Computed values

* CuSn$_4$ (Ccce, No. 68): GGA-PBEsol lattice constant a 6.290 Å, lattice constant c 6.280 Å
* Cd2SSe (I212121), -2% biaxial strain in the (001) plane: r²SCAN lattice constant a 5.890 Å, lattice constant b 5.891 Å, lattice constant c 24.71 Å, density 5.203 g/cm³, mean distance to the nearest neighbour 2.567 Å, shortest distance from S to its first shell of neighbours 2.543 Å
* HfTi$_2$V$_3$N$_6$ (C2/m, No. 12): r²SCAN lattice constant a 9.817 Å, lattice constant b 3.002 Å, lattice constant c 8.490 Å, density 7.469 g/cm³, mean distance to the nearest neighbour 2.063 Å, β of the conventional cell 114.7 °
* wurtzite indium monoarsenide (P6$_3$mc, No. 186), biaxial ε$_∥$ = -2%, (0001) plane: GGA-PBEsol lattice constant a 4.210 Å, lattice constant c 7.142 Å, density 5.748 g/cm³, mean distance to the nearest neighbour 2.605 Å, shortest distance from As to its first shell of neighbours 2.605 Å, longest distance from As to its first shell of neighbours 2.633 Å [experimental value: unstrained InAs (wurtzite, P63mc): a = 4.274 Å; unstrained InAs (zincblende, F-43m): density = 5.7 g/cm³ (298 K)]